The reaction [C5H6O2]H* + Ta(NMe2)5 → [C5H6O2]Ta(NMe2)4* + HNMe2 (Ta(NMe2)5 = pentakis(dimethylamido)tantalum) at a full inhibitor layer of acetylacetone (enol) (bound by Hacac → C5H7O2* + ½ H2; 2.5 per nm²), less one molecule per cell, on bare Ru(0001) surface (in-plane cell area 1.57 nm², pressure of the gas 10 Pa) was studied in transition-state theory on r²SCAN+rVV10 (remark: not checked against measurements; with estimated vibrations), where its log10 of the net rate per site in s⁻¹ at 150 °C, ignoring competing reactions equals 1.7, its log10 of the net rate per site in s⁻¹ at 250 °C, ignoring competing reactions equals 0.1 and its log10 of the net rate per site in s⁻¹ at 350 °C, ignoring competing reactions equals -1.0.
Within transition-state theory on r²SCAN+rVV10, the reaction Ru(PhEt)(Et-chd·H)* + H2 → RuH(PhEt)(Et-chd·H)* + H* (with that H on an atom that held the fragment) on methylated amorphous SiO2 (a model of SiOCH), with 2.8 Si-CH3 and 1.4 OH per nm², carrying the product of O-H* + Ru(PhEt)(Et-chd) → O-Ru(PhEt)(Et-chd·H)* (in-plane cell area 1.45 nm², pressure of the gas 10 Pa) (remark: not checked against measurements; a by-product's leaving isn't counted; a lower path may exist; a product has no bond to the surface, and might desorb; one patch of a glass that a learned potential made; other bonds change too; the product can fall back, so it assumes a further step that takes 1 s; the slab may have a lower form) is found to have a log10 of the net rate per site in s⁻¹ at 150 °C, ignoring competing reactions of -11.1, a log10 of the net rate per site in s⁻¹ at 250 °C, ignoring competing reactions of -8.4, a log10 of the net rate per site in s⁻¹ at 350 °C, ignoring competing reactions of -6.8 and a log10 of the net rate per site in s⁻¹ at 450 °C, ignoring competing reactions of -7.0.
The reaction N-H* + Ru(cymene)(chd) → N-Ru(cymene)(chd·H)* (Ru(cymene)(chd) = (1,3-cyclohexadiene)(p-cymene)ruthenium) at a full inhibitor layer of acetylacetone (enol) (bound by Hacac + NH2* → C5H7O2* + NH3; 3.4 per nm²), less one molecule per cell, on amorphous Si3N4 with surface densities of 4.3 NH2 and 4.3 NH per nm² (in-plane cell area 1.16 nm², pressure of the gas 10 Pa) was studied in transition-state theory on optB88-vdW//r²SCAN+rVV10 (remark: not checked against measurements; a by-product's leaving isn't counted; a higher saddle may lie on the way; a spectator ligand has slipped on or left its metal; crowded by its periodic images; from a constrained structure, not a true saddle; its edge-sharing tetrahedra may be unusually reactive; one patch of a glass that a learned potential made; other bonds change too; the slab has a lower form; with estimated vibrations), where its log10 of the net rate per site in s⁻¹ at 150 °C, ignoring competing reactions equals -43.6, its log10 of the net rate per site in s⁻¹ at 250 °C, ignoring competing reactions equals -35.5 and its log10 of the net rate per site in s⁻¹ at 350 °C, ignoring competing reactions equals -29.9.
Within transition-state theory on r²SCAN+rVV10, the reaction [C4H10O3P]H* + HfCp(NMe2)3 → [C4H10O3P]Hf(C5H5)(NMe2)2* + HNMe2 (HfCp(NMe2)3 = (cyclopentadienyl)tris(dimethylamido)hafnium) at a full inhibitor layer of butylphosphonic acid (bound by BuPO3H2 → PC4H10O3* + ½ H2; 5.4 per nm²), less one molecule per cell, on bare W(110) (1.48 nm² cell, gas at 10 Pa) (remark: not checked against measurements; a higher saddle may lie on the way; a product has no bond to the surface, and might desorb; an unconfirmed saddle; the reference layer relaxed to a lower form; the separated products may be too high; with estimated vibrations) is found to have a log10 of the net rate per site in s⁻¹ at 150 °C, ignoring competing reactions of -15.3, a log10 of the net rate per site in s⁻¹ at 250 °C, ignoring competing reactions of -13.7 and a log10 of the net rate per site in s⁻¹ at 350 °C, ignoring competing reactions of -12.7.